Computed values

Compound, Space group, Method, Remark, Average electron effective mass [m_0]
trigonal SrNiTeO6, #149, PBEsol+U, -, 2.09
trigonal LiFeO6Cl, #149, r2SCAN, doubtful, 4.01